Computed values

Task: estimate the r2SCAN+rVV10//rev-vdW-DF2 result for the decomposition of surface-bound CO2 to surface-bound CO and O on Ir(211) already carrying 9.1 O adatoms per nm² (periodic surface cell of 1.09 square nanometres) (remark: the same calculation in rev-vdW-DF2 missed its lab check on clean surfaces' barriers; the layer has a lower arrangement that the search missed; the layer rearranges into a higher form than its reference, and a lower one may exist; the search may have missed a lower arrangement of the layer; it binds differently on the clean surface).
Answer: change in transition-state energy from the clean surface, with both energies relative to the gas 0.95 eV

Task: estimate the DD-PBE0 on HSE06 geometries result for an Os atom occupying a Ga lattice site (Os_Ga) in beta-gallia (C2/m) (charge +2, spin 3/2, on the Ga site with 6 O at a mean 2.00 Å, about Cs symmetry, nucleus: Ga with 6 O at 1.90 to 2.19 Å, 3.17 Å from the atom with the most spin, mean of 2 alike).
Answer: ⁶⁹Ga quadrupole coupling constant 13.7 MHz and site spin magnetisation (Voronoi-cell integration) 0.007 electrons